DFT results

## W5Mo2C7 in Cm, neutral C vacancy (site 6 of 7), 42-atom cell, from the pure elements
r2SCAN results
defect formation enthalpy ΔH$_{f}$: 2.41 eV

## hexagonal diamond Si in P63/mmc, neutral Si vacancy, 36-atom cell, from the pure elements
modified Tersoff (force field) results
defect formation enthalpy ΔH$_{f}$: 2.82 eV
expt.: Si (Fd-3m): vacancy formation energy 3.6 eV (error 0.5 eV)

## lithium iron arsenide (LiFeAs) in P4/nmm, neutral interstitial lithium (Li$_\text{i}$), vs. pure elements, 24 atoms/cell
PBE results
remark: doubtful
defect formation enthalpy ΔH$_{f}$: 0.11 eV

## WS2, neutral S-on-W antisite in a sheet, 36-atom cell, W-rich
PBEsol results
defect formation enthalpy ΔH$_{f}$: 7.37 eV

## tungsten oxide (WO$_{3}$) in Pm-3m, neutral lithium interstitial (Li$_\text{i}$), 32-atom host supercell, W-rich regime
PBEsol results
remark: doubtful
defect formation enthalpy ΔH$_{f}$: -3.15 eV

## TiMoN in P3m1, neutral Ti-on-Mo antisite, 27-atom cell, from the pure elements
SevenNet-0 (machine-learned potential) results
defect formation enthalpy ΔH$_{f}$: -1.49 eV

## lanthanum yttrium aluminum oxide (LaYAl$_{2}$O$_{6}$) in R32, neutral vacancy on the aluminum sublattice (V$_\text{Al}$), vs. pure elements, 40 atoms/cell
SevenNet-0 (machine-learned potential) results
defect formation enthalpy ΔH$_{f}$: 11.09 eV

## HfOS in P2$_{1}$3, neutral vacancy on the oxygen sublattice (V$_\text{O}$), vs. pure elements, 24 atoms/cell
PBEsol results
remark: doubtful
defect formation enthalpy ΔH$_{f}$: 6.11 eV

## indium gallium aluminum phosphide (InGa$_{2}$AlP$_{4}$) in Amm2, neutral antisite phosphorus on the indium sublattice (P$_\text{In}$), vs. pure elements, 32 atoms/cell
PBEsol results
defect formation enthalpy ΔH$_{f}$: 2.08 eV

## HfTiSi2 in P21/m, neutral Ti vacancy, 32-atom cell, from the pure elements
PBE results
defect formation enthalpy ΔH$_{f}$: 3.22 eV

## BiSb$_{3}$SeTe$_{5}$ in Cm, neutral vacancy on the tellurium sublattice (V$_\text{Te}$) (site 2 of 5), vs. pure elements, 30 atoms/cell
r²SCAN+rVV10 results
remark: doubtful: it includes the strain energy of another functional's geometry
defect formation enthalpy ΔH$_{f}$: 1.58 eV

## Pb$_{4}$Se$_{4}$SnTe in Cm, neutral antisite tin on the selenium sublattice (Sn$_\text{Se}$) (site 4 of 4), vs. pure elements, 30 atoms/cell
PET-OMat-S (machine-learned potential) results
defect formation enthalpy ΔH$_{f}$: 2.11 eV